Computed values

Task: estimate the PBEsol+SOC result for Ru₂Co₂Ni (P2/m) ((001) in-plane biaxial strain of -3%, no out-of-plane cell relaxation).
Answer: electronic DOS in a window of about ±0.2 eV centered on the Fermi energy 1.247 states/eV per atom, highest spin magnetic moment among all atomic sites 1.678 μ_B and maximum on-site orbital magnetic moment (absolute value) 0.073 μ_B

Task: estimate the HSE result for MgYCu₄ (F4̄3m).
Answer: electronic DOS in a window of about ±0.2 eV centered on the Fermi energy 0.339 states/eV per atom

Q: What does DFT-LDA give for TaNb₃Au₂ (Amm2) (at the lattice parameters of TaMo₃Au₂)?
A: The electronic DOS in a window of about ±0.2 eV centered on the Fermi energy is 0.563 states/eV per atom.

Task: estimate the MGGAC result for BaHgAsH (P4/nmm) (-1.5% biaxial strain parallel to (001)).
Answer: electronic DOS in a window of about ±0.2 eV centered on the Fermi energy 0.039 states/eV per atom

Q: What does GGA-PBEsol give for Y3InN (Pm-3m)?
A: The electronic DOS in a window of about ±0.2 eV centered on the Fermi energy is 0.379 states/eV per atom, the G_Hill is 70.09 GPa, the E_Hill is 168.5 GPa, the elastic stiffness constant C11 is 193.7 GPa, the elastic stiffness constant C12 is 44.71 GPa and the elastic stiffness constant C44 is 67.31 GPa.

Task: estimate the vdW-DF3-opt2 result for Hf₃S₃SeTe₂ (P31m) (under +3.38% shear between [112̄0] and [0001]).
Answer: electronic DOS in a window of about ±0.2 eV centered on the Fermi energy 0.108 states/eV per atom, strain-induced change in total energy 0.905 meV per atom and stress in shear 0.329 GPa

Q: What does HSE give for RhCd (P213) (on the lattice of RhSn)?
A: The electronic DOS in a window of about ±0.2 eV centered on the Fermi energy is 0.652 states/eV per atom.

Q: What does DFT-LDA give for MgScCu4 (F-43m) (-1% uniaxial strain along [111])?
A: The electronic DOS in a window of about ±0.2 eV centered on the Fermi energy is 0.520 states/eV per atom, the strain-induced change in total energy is 0.874 meV per atom and the longitudinal stress in uniaxial tension (+) or compression (−) is -1.917 GPa.

Task: estimate the r2SCAN+SOC result for NbPdGa (P-6m2).
Answer: electronic DOS in a window of about ±0.2 eV centered on the Fermi energy 0.634 states/eV per atom and Fermi velocity averaged over the Fermi surface 2.597 10⁵ m/s

Q: What does r²SCAN give for Cd5SSe2Te2 (R3m)?
A: The electronic DOS in a window of about ±0.2 eV centered on the Fermi energy is 0.160 states/eV per atom.

Q: What does rMS-RPBEl give for CaZn₂GaAl (Imm2) (at the lattice parameters of LaZn₂GaAl)?
A: The electronic DOS in a window of about ±0.2 eV centered on the Fermi energy is 0.318 states/eV per atom.

Q: What does BEEF-vdW give for SrPt2Ag3 (P6/mmm)?
A: The electronic DOS in a window of about ±0.2 eV centered on the Fermi energy is 0.333 states/eV per atom, the G_Hill is 33.10 GPa, the E_Hill is 87.33 GPa, the elastic stiffness constant C11 is 114.2 GPa, the elastic stiffness constant C12 is 58.46 GPa and the elastic stiffness constant C13 is 57.21 GPa.

Task: estimate the GGA-PBEsol result for Mo₃Rh₂Pt (P4/mmm) (at the lattice parameters of V₃Rh₂Pt).
Answer: electronic DOS in a window of about ±0.2 eV centered on the Fermi energy 0.644 states/eV per atom, isotropically averaged Drude plasma energy 6.103 eV, ħω_p,ab 6.558 eV, (ρλ)_avg over directions 9.631 10⁻¹⁶ Ω m², ab-plane ρ × λ 8.667 10⁻¹⁶ Ω m² and bulk resistivity × MFP, c direction 12.38 10⁻¹⁶ Ω m²

Task: estimate the rSCAN result for SnGe₃C₂ (P3m1) (P = 5 GPa).
Answer: electronic DOS in a window of about ±0.2 eV centered on the Fermi energy 0.127 states/eV per atom

Q: What does r²SCAN give for Au₂TiAl (Fm3̄m)?
A: The electronic DOS in a window of about ±0.2 eV centered on the Fermi energy is 0.484 states/eV per atom and the Fermi velocity averaged over the Fermi surface is 4.574 10⁵ m/s.

Q: What does GGA-PBEsol give for MgSc₂Cu (P4/mmm) (remark: doubtful: the average over energy may be far from the value at the Fermi level itself, and can even change the other way)?
A: The electronic DOS in a window of about ±0.2 eV centered on the Fermi energy is 0.863 states/eV per atom and the Fermi velocity averaged over the Fermi surface is 2.839 10⁵ m/s.

Q: What does GGA-PBEsol give for Zn3GaAl (P63mc) (remark: doubtful: the k-mesh, or the interpolation on it, may be too coarse)?
A: The electronic DOS in a window of about ±0.2 eV centered on the Fermi energy is 0.221 states/eV per atom.

Q: What does PBEsol+SOC give for Mo2IrZn (P4/mmm) (on the lattice of Fe2IrZn)?
A: The electronic DOS in a window of about ±0.2 eV centered on the Fermi energy is 0.727 states/eV per atom.

Task: estimate the r2SCAN+SOC result for YPt₃P (P4mm).
Answer: electronic DOS in a window of about ±0.2 eV centered on the Fermi energy 0.447 states/eV per atom

Q: What does HSE give for LaMgPtGe₂ (I4̄m2)?
A: The electronic DOS in a window of about ±0.2 eV centered on the Fermi energy is 0.195 states/eV per atom, the G_Hill is 60.40 GPa, the E_Hill is 150.9 GPa, the elastic stiffness constant C11 is 168.0 GPa, the elastic stiffness constant C12 is 59.91 GPa and the elastic stiffness constant C13 is 68.37 GPa.

Q: What does r2SCAN+D3(BJ) give for Pd₃MgCu₂ (P3̄m1)?
A: The electronic DOS in a window of about ±0.2 eV centered on the Fermi energy is 0.368 states/eV per atom.

Task: estimate the DFT-LDA result for Ti₃Rh₂Pt (P4/mmm).
Answer: electronic DOS in a window of about ±0.2 eV centered on the Fermi energy 1.166 states/eV per atom

Q: What does HSE12s give for LuIr (P6₃/mmc) (+2.4% axial strain along [0001] at fixed cross-section)?
A: The electronic DOS in a window of about ±0.2 eV centered on the Fermi energy is 0.405 states/eV per atom, the Fermi velocity averaged over the Fermi surface is 4.270 10⁵ m/s, the strain-induced change in total energy is 6.680 meV per atom and the longitudinal stress in uniaxial tension (+) or compression (−) is 4.196 GPa.

Task: estimate the DFT-LDA result for LiCu2BiS4 (I-42m) (-0.75% biaxial strain in the (001) plane).
Answer: electronic DOS in a window of about ±0.2 eV centered on the Fermi energy 0.458 states/eV per atom